First-principles data

B2GP-PLYP-D3(BJ)//ωB97X-D3(BJ) run on gaseous MoF2(OH), name: difluoro(hydroxo)molybdenum (remark: the doublet is spin-contaminated, so the true gap may differ much) finished: electronic energy of the doublet relative to the quartet = 0.64 eV
PBE0-D3(BJ)//ωB97X-D3(BJ) run on gaseous Ti(NH3)⁺, quartet, cation of: amminetitanium (remark: the doublet is spin-contaminated, so the true gap may differ much) finished: electronic energy of the doublet relative to the quartet = 0.66 eV
PBE0-D3(BJ)//ωB97X-D3(BJ) run on gaseous Mo(OH)3, name: trihydroxomolybdenum (remark: the doublet is spin-contaminated, so the true gap may differ much) finished: electronic energy of the doublet relative to the quartet = 0.64 eV
ωB97M-V//ωB97X-D3(BJ) run on gaseous MoCl2(NCMe)2⁻, quartet, anion of: bis(acetonitrile)dichloromolybdenum (remark: the doublet is spin-contaminated, so the true gap may differ much; a ground state's spin is unsure; the ion is at best metastable) finished: electronic energy of the doublet relative to the quartet = 0.26 eV
r2SCAN-D4//ωB97X-D3(BJ) run on gaseous IrI⁻, quartet, anion of: iridium monoiodide (remark: a ground state's spin is unsure) finished: electronic energy of the doublet relative to the quartet = 0.19 eV
PBE0-D3(BJ)//ωB97X-D3(BJ) run on gaseous MoCl4⁻, quartet, anion of: molybdenum tetrachloride (remark: the doublet is spin-contaminated, so the true gap may differ much) finished: electronic energy of the doublet relative to the quartet = 0.48 eV
ωB97M-V//ωB97X-D3(BJ) run on gaseous WClBr2, name: dibromochlorotungsten (remark: the doublet is spin-contaminated, so the true gap may differ much) finished: electronic energy of the doublet relative to the quartet = 0.50 eV
r2SCAN-D4//ωB97X-D3(BJ) run on gaseous WH2F2⁻, quartet, anion of: difluorodihydridotungsten (remark: a ground state's spin is unsure) finished: electronic energy of the doublet relative to the quartet = 0.24 eV
ωB97M-V//ωB97X-D3(BJ) run on gaseous Co(NH2)(chd)⁺, quartet, cation of: amido(1,3-cyclohexadiene)cobalt (remark: the doublet is spin-contaminated, so the true gap may differ much; a ground state's spin is unsure) finished: electronic energy of the doublet relative to the quartet = 0.19 eV
ωB97M-V//ωB97X-D3(BJ) run on gaseous RhBr⁺, quartet, cation of: rhodium monobromide (remark: the doublet is spin-contaminated, so the true gap may differ much) finished: electronic energy of the doublet relative to the quartet = 0.27 eV
B2GP-PLYP-D3(BJ)//ωB97X-D3(BJ) run on gaseous CoH(chd)⁻, quartet, anion of: (1,3-cyclohexadiene)hydridocobalt (remark: the doublet is spin-contaminated, so the true gap may differ much; a ground state's spin is unsure) finished: electronic energy of the doublet relative to the quartet = -0.34 eV
ωB97M-V//ωB97X-D3(BJ) run on gaseous CoCp(CO)⁺, quartet, cation of: carbonyl(cyclopentadienyl)cobalt (remark: the doublet is spin-contaminated, so the true gap may differ much; a ground state's spin is unsure) finished: electronic energy of the doublet relative to the quartet = 0.17 eV